Calculated properties

We ran DFT-r2SCAN on zinc-blende BePo (F-43m) and found that its mass per unit volume is 7.14 g cm⁻³, its energy above the convex hull of competing phases is -121 meV atom⁻¹ and its atomisation energy per atom is 3.12 eV/atom. In experiments on it, the density is 7.3 g/cm³ (sphalerite). When tetragonal HgZnSn2As4 (I-4, no. 82) is calculated with r2SCAN+rVV10, the mass per unit volume is 6.30 g cm⁻³, the energy above the convex hull of competing phases is 14 meV atom⁻¹, the atomisation energy per atom is 2.84 eV/atom and the density of states at the Fermi level is 0.002 per eV per atom. We ran DFT-r2SCAN on hexagonal Sr2Ga3Sn (P6/mmm, no. 191) and found that its mass per unit volume is 5.12 g cm⁻³, its energy above the convex hull of competing phases is -7 meV atom⁻¹, its atomisation energy per atom is 3.19 eV/atom and its density of states at the Fermi level is 0.24 per eV per atom. When tetragonal Cs2CdSnSe4 (I-42m, no. 121) is calculated with r2SCAN+rVV10, the mass per unit volume is 5.15 g cm⁻³, the energy above the convex hull of competing phases is -7 meV atom⁻¹ and the atomisation energy per atom is 3.17 eV/atom. We ran revTPSS on Cr2B (I4/mcm) and found that its mass per unit volume is 6.92 g cm⁻³ and its density of states at the Fermi level is 0.80 per eV per atom. Measurements on it find a density of 6.53 g/cm³ (tetragonal). When monoclinic MoP2O7 (C2, no. 5) is calculated with r2SCAN+U, the mass per unit volume is 3.71 g cm⁻³ and the energy above the convex hull of competing phases is 20 meV atom⁻¹. We ran DFT-r2SCAN on tetragonal Pd2Ag2Zn (I4/mmm, no. 139) and found that its mass per unit volume is 10.63 g cm⁻³, its energy above the convex hull of competing phases is -6 meV atom⁻¹, its atomisation energy per atom is 3.40 eV/atom and its density of states at the Fermi level is 0.24 per eV per atom. When cubic Ni6GeO8 (Fm-3m, no. 225) is calculated with r2SCAN+U, the mass per unit volume is 6.31 g cm⁻³ and the energy above the convex hull of competing phases is 10 meV atom⁻¹. We ran r2SCAN+rVV10 on rhombohedral Sb4As3 (R-3m, no. 166) and found that its mass per unit volume is 6.33 g cm⁻³, its energy above the convex hull of competing phases is 18 meV atom⁻¹, its atomisation energy per atom is 2.90 eV/atom and its density of states at the Fermi level is 0.11 per eV per atom. We ran DFT-r2SCAN on tetragonal Ta4Mo (I4/m, no. 87) and found that its mass per unit volume is 15.53 g cm⁻³, its energy above the convex hull of competing phases is 0 meV atom⁻¹, its atomisation energy per atom is 7.59 eV/atom and its density of states at the Fermi level is 1.02 per eV per atom. When SrO2 (I4/mmm) is calculated with r2SCAN+rVV10, the mass per unit volume is 4.83 g cm⁻³, the energy above the convex hull of competing phases is -113 meV atom⁻¹ and the atomisation energy per atom is 4.71 eV/atom. Experiment gives it a density of 4.78 g/cm³. When Fe5Ni2 (I4/mmm) is calculated with DFT-r2SCAN, the mass per unit volume is 8.22 g cm⁻³, the energy above the convex hull of competing phases is 46 meV atom⁻¹, the atomisation energy per atom is 4.68 eV/atom and the density of states at the Fermi level is 0.82 per eV per atom. When monoclinic Li2ZnGeO4 (Pc, no. 7) is calculated with DFT-r2SCAN, the mass per unit volume is 4.16 g cm⁻³, the energy above the convex hull of competing phases is -35 meV atom⁻¹ and the atomisation energy per atom is 4.53 eV/atom. We ran DFT-r2SCAN on orthorhombic Nd2Pd3Pb5 (Cmc2_1, no. 36) and found that its mass per unit volume is 11.12 g cm⁻³, its energy above the convex hull of competing phases is 1 meV atom⁻¹ and its density of states at the Fermi level is 0.52 per eV per atom. We ran r2SCAN+rVV10 on tetragonal VZn2 (I4/mmm, no. 139) and found that its mass per unit volume is 7.38 g cm⁻³, its energy above the convex hull of competing phases is -22 meV atom⁻¹, its atomisation energy per atom is 2.89 eV/atom and its density of states at the Fermi level is 0.31 per eV per atom. We ran DFT-r2SCAN on orthorhombic Sc3As2Se (Immm, no. 71) and found that its mass per unit volume is 4.92 g cm⁻³, its energy above the convex hull of competing phases is -3 meV atom⁻¹ and its density of states at the Fermi level is 0.30 per eV per atom. When rhombohedral As2Te2S (R-3m, no. 166) is calculated with r2SCAN+rVV10, the mass per unit volume is 5.65 g cm⁻³, the energy above the convex hull of competing phases is 28 meV atom⁻¹ and the atomisation energy per atom is 2.87 eV/atom. When monoclinic NaSi (C2/c, no. 15) is calculated with r2SCAN+rVV10, the mass per unit volume is 1.82 g cm⁻³, the energy above the convex hull of competing phases is -62 meV atom⁻¹ and the atomisation energy per atom is 3.04 eV/atom. When orthorhombic SmAuGa (Pnma, no. 62) is calculated with DFT-r2SCAN, the mass per unit volume is 10.79 g cm⁻³, the energy above the convex hull of competing phases is 22 meV atom⁻¹ and the density of states at the Fermi level is 0.48 per eV per atom. We ran r2SCAN+rVV10 on Y4P3S (I4/mmm) and found that its mass per unit volume is 4.48 g cm⁻³, its energy above the convex hull of competing phases is -1 meV atom⁻¹, its atomisation energy per atom is 5.95 eV/atom and its density of states at the Fermi level is 0.20 per eV per atom. We ran DFT-HSE06 on orthorhombic HfMoN2 (Pnma, no. 62) and found that its mass per unit volume is 11.72 g cm⁻³ and its energy above the convex hull of competing phases is -1 meV atom⁻¹. When beta-Li3PO4 (Pmn2_1, no. 31) is calculated with r2SCAN+rVV10, the mass per unit volume is 2.54 g cm⁻³, the energy above the convex hull of competing phases is -155 meV atom⁻¹ and the atomisation energy per atom is 5.09 eV/atom. As measured, Li3PO4 (Pmn21) has a density of 2.478 g/cm³ (lithiophosphate). When orthorhombic Na2UTeO7 (Imma, no. 74) is calculated with DFT-r2SCAN, the mass per unit volume is 5.68 g cm⁻³, the energy above the convex hull of competing phases is 24 meV atom⁻¹ and the atomisation energy per atom is 4.93 eV/atom. When orthorhombic AgHg2BS4 (Pmn2_1, no. 31) is calculated with r2SCAN+rVV10, the mass per unit volume is 6.57 g cm⁻³, the energy above the convex hull of competing phases is 22 meV atom⁻¹ and the atomisation energy per atom is 3.19 eV/atom. When rhombohedral Co3NiAlGe3 (R3, no. 146) is calculated with DFT-r2SCAN, the mass per unit volume is 8.33 g cm⁻³, the energy above the convex hull of competing phases is 65 meV atom⁻¹, the atomisation energy per atom is 4.45 eV/atom and the density of states at the Fermi level is 0.16 per eV per atom. When rhombohedral GeP2S6 (R3, no. 146) is calculated with r2SCAN+rVV10, the mass per unit volume is 2.84 g cm⁻³, the energy above the convex hull of competing phases is 14 meV atom⁻¹ and the atomisation energy per atom is 3.55 eV/atom. We ran r2SCAN+rVV10 on cubic ZnO (F-43m, no. 216) and found that its mass per unit volume is 5.78 g cm⁻³, its energy above the convex hull of competing phases is 9 meV atom⁻¹ and its atomisation energy per atom is 3.92 eV/atom. In the lab, ZnO (hexagonal, P63mc) shows a cohesive energy of 3.7563 eV per atom (0 K). In the lab, ZnO (zincite, P63mc) shows a density of 5.6 g/cm³. When PrCu2Si2 (I4/mmm) is calculated with r2SCAN+rVV10, the mass per unit volume is 6.55 g cm⁻³, the energy above the convex hull of competing phases is -72 meV atom⁻¹ and the density of states at the Fermi level is 0.24 per eV per atom. When tetragonal Ta2CrB2 (P4/mbm, no. 127) is calculated with DFT-r2SCAN, the mass per unit volume is 12.82 g cm⁻³, the energy above the convex hull of competing phases is -21 meV atom⁻¹, the atomisation energy per atom is 7.08 eV/atom and the density of states at the Fermi level is 0.27 per eV per atom. When triclinic Ca2ZrTiSi2O10 (P-1, no. 2) is calculated with DFT-r2SCAN, the mass per unit volume is 3.73 g cm⁻³, the energy above the convex hull of competing phases is 10 meV atom⁻¹ and the atomisation energy per atom is 6.64 eV/atom. We ran DFT-r2SCAN on Pt5ZnP (P4/mmm) and found that its mass per unit volume is 16.96 g cm⁻³, its energy above the convex hull of competing phases is -44 meV atom⁻¹, its atomisation energy per atom is 5.22 eV/atom and its density of states at the Fermi level is 0.40 per eV per atom. We ran r2SCAN+rVV10 on orthorhombic LuPdP (Pnma, no. 62) and found that its mass per unit volume is 10.30 g cm⁻³, its energy above the convex hull of competing phases is -15 meV atom⁻¹, its atomisation energy per atom is 5.56 eV/atom and its density of states at the Fermi level is 0.03 per eV per atom.